Simulation summary

compound & space group & system & functional & remark & result & measured \\
\hline
Ba2Bi2O7 & C2/m & -2.4% biaxial strain in the (010) plane & DFT-r2SCAN & doubtful & hole mass (harmonic mean over directions) 2.047 m_e & - \\
Zn₄MgSTe₄ & I4̄m2, no. 119 & uniaxial [110] strain of +4.5% & DFT (LDA) & - & hole mass (harmonic mean over directions) 0.226 m_e & - \\
chalcopyrite magnesium germanium diarsenide & - & at 0.5 GPa & AK13 & - & hole mass (harmonic mean over directions) 0.312 m_e & - \\
ordered Zr₀.₂Ti₀.₈O₂ & P3̄m1, no. 164 & - & rVV10 & - & hole mass (harmonic mean over directions) 2.819 m_e & - \\
C₁₂H₁₄N₄O₆Zn & P1̄, no. 2 & - & HSE06+D3(BJ) & doubtful & hole mass (harmonic mean over directions) 3.332 m_e & - \\
Mg₇CdS₆Se₂ & P3m1, no. 156 & - & HLE16 & - & hole mass (harmonic mean over directions) 1.046 m_e & - \\
C₁₀H₄F₂O₂Se & Pnma, no. 62 & - & r2SCAN+D3(BJ) & - & hole mass (harmonic mean over directions) 8.114 m_e & - \\
Cs2ScAlF4Cl4 & I4/mmm & - & DFT-r2SCAN & doubtful & hole mass (harmonic mean over directions) 1.557 m_e & - \\
zinc monoxide & R3m, no. 160 & (101̄0)-plane biaxial strain: -3%, cell clamped out of plane & DFT-r2SCAN & - & hole mass (harmonic mean over directions) 0.580 m_e; energy relative to the unstrained cell 23.57 meV/atom; mean in-plane stress, positive in tension -11.19 GPa & unstrained ZnO (P63mc): hole mass 0.59 m_e (overall value) \\
6H-SiC & P63mc & +5.4% shear strain between [11-20] and [1-100] & DFT-r2SCAN & - & hole mass (harmonic mean over directions) 0.618 m_e; energy relative to the unstrained cell 19.50 meV/atom; shear stress 11.20 GPa & unstrained SiC (6H, P63mc): hole mass 1 m_e (single overall value) \\
Cd₃MgSTe₃ & P3m1, no. 156 & - & DFT-PBEsol & - & hole mass (harmonic mean over directions) 0.227 m_e & - \\
Na4HgP2 & R-3m & -1.5% uniaxial strain along [0001] & PBEsol+D3(BJ) & - & hole mass (harmonic mean over directions) 0.730 m_e & - \\
C₁₂H₈AuN₅O₃ & C2, no. 5 & -1.5% equibiaxial strain in (001) & rVV10 & - & hole mass (harmonic mean over directions) 2.217 m_e; energy relative to the unstrained cell 0.828 meV/atom; mean in-plane stress, positive in tension -0.531 GPa & - \\
tungsten(VI) chloride & R3̄, no. 148 & at 1.5 GPa & HLE17 & doubtful & hole mass (harmonic mean over directions) 3.894 m_e & - \\
BiHgSrNa & F4̄3m, no. 216 & -3% equibiaxial strain in (001) & DFT-PBEsol & doubtful: the gap is so narrow that the bands may be inverted & hole mass (harmonic mean over directions) 0.136 m_e & - \\
PtSn₂HfS₈ & C2/m, no. 12 & - & DFT (LDA) & - & hole mass (harmonic mean over directions) 0.948 m_e & - \\
C₂H₆O₆ & P2₁/c, no. 14 & - & DFT (LDA) & - & hole mass (harmonic mean over directions) 1.810 m_e & - \\
orthorhombic tridymite (SiO2) & C2221 & +2% uniaxial strain along [100], other dimensions held & DFT-r2SCAN & doubtful & hole mass (harmonic mean over directions) 2.290 m_e & - \\
C₁₀H₆O₆ & C2/c, no. 15 & at 3 GPa & r2SCAN+rVV10 & - & hole mass (harmonic mean over directions) 1.871 m_e & - \\
TaLaBa₂O₆ & R3̄, no. 148 & at 6 GPa & rev-vdW-DF2 & - & hole mass (harmonic mean over directions) 1.471 m_e & - \\
rhombohedral bismuth iron oxide & R3c, no. 161 & strained +1.8% in shear between [0001] and [112̄0] & DFT-PBEsol & - & hole mass (harmonic mean over directions) 2.802 m_e; largest spin moment on one atom 3.519 μB; energy relative to the unstrained cell 0.442 meV/atom; shear stress 0.645 GPa & unstrained BiFeO3 (R3c): ordered moment 3.8 μB (for Fe, approximate) \\
ordered Sn₁.₅Si₁.₅N₄ & C2, no. 5 & - & GLLB-SC & doubtful & hole mass (harmonic mean over directions) 1.685 m_e & - \\
C7H7FN2S & P-1 & at 2 GPa & r2SCAN+D3(BJ) & - & hole mass (harmonic mean over directions) 2.865 m_e & - \\
Cd₂GeSe₄ & I4̄2m, no. 121 & - & TASK & - & hole mass (harmonic mean over directions) 0.810 m_e & - \\